Ba2Sr2Li3AgAs4 (Imm2) | r2SCAN | ΔE_f: -1.13 eV per atom
Y2PtPd (Fm-3m) | PET-MAD-S 1.6 (machine-learned potential) | Hill shear modulus: 29.95 GPa | isotropic Young's modulus in the Voigt–Reuss–Hill (VRH) scheme: 80.24 GPa | elastic stiffness coefficient c11: 124.0 GPa | elastic stiffness coefficient c12: 63.18 GPa | elastic stiffness coefficient c44: 29.65 GPa | Hill-averaged Poisson ratio: 0.340
Li3Au4Zn (P4/mmm) | PET-MAD-S 1.6 (machine-learned potential) | ΔE_f: -0.47 eV per atom
Ti3WIn2 (P4/mmm) | HISS | electronic DOS in a window of about ±0.2 eV centered on the Fermi energy: 0.431 states/eV per atom
CoFe (R-3m) | PBEsol+SOC | electronic DOS in a window of about ±0.4 eV centered on the Fermi energy: 0.898 states/eV per atom | highest spin magnetic moment among all atomic sites: 2.687 μ_B | maximum magnitude of the site-projected orbital moment: 0.065 μ_B; vs measured: CoFe (Pm-3m): ordered moment = 2.8 μB (for Fe, ordered alloy, approximate, neutron diffraction and magnetization)
MoGeO2 (R-3m), uniaxial strain ∥ [11-20]: -2% | HSE12s | volume per atom: 11.3 Å³/atom
HfTiN2O (I4mm) | MS0 | ΔE_f: -2.22 eV per atom
CdLa3Y2 (P4/mmm) | r2SCAN (remark: without LO-TO splitting) | maximum zone-center phonon frequency (no LO-TO splitting): 112 cm^-1
tantalum digermanide (TaGe2) (I4/mcm) | PBEsol | electronic DOS in a window of about ±0.4 eV centered on the Fermi energy: 0.585 states/eV per atom | direction-averaged Drude plasma frequency: 5.059 eV | basal-plane Drude plasma energy ħω_p: 4.783 eV | Drude plasma energy ħω_p along the c axis: 5.570 eV | directionally averaged resistivity–mean free path product: 10.94 10⁻¹⁶ Ω m² | basal-plane ρλ: 11.59 10⁻¹⁶ Ω m²
ellisite (Tl3AsS3) (R3m) | MS0 | ΔE_f: -0.30 eV per atom
AgAuSn8 (C222) | SevenNet-0 (machine-learned potential) | Hill shear modulus: 6.88 GPa | isotropic Young's modulus in the Voigt–Reuss–Hill (VRH) scheme: 19.67 GPa | highest Γ-point phonon frequency of the simulation cell: 111.6 cm^-1 | Hill-averaged Poisson ratio: 0.430 | polycrystalline longitudinal sound velocity: 2.675 km/s | speed of sound (shear waves, polycrystal): 0.939 km/s
vanadium pentafluoride (VF5) (Cc), pressurized to 2 GPa | rVV10 (remark: without LO-TO splitting) | maximum zone-center phonon frequency (no LO-TO splitting): 799 cm^-1